First-principles data

CoFeB$_{2}$ in P2$_{1}$/m, -1% biaxial strain in the (100) plane by GGA-PBEsol → a 3.958 Å, unit cell dimension b 2.972 Å, c 5.130 Å, ρ 7.505 g/cm3, average nearest-neighbour interatomic distance 1.945 Å, distance from cobalt to the closest atom in its first coordination shell 2.079 Å
ZrSeTe, sheet, -2% uniaxial strain in its plane, at right angles to a shortest lattice vector by PET-MAD-S 1.6 (machine-learned potential) → strain-induced change in total energy 3.123 meV per atom, σ$_{2D}$ (uniaxial, tensile positive) -1.140 N/m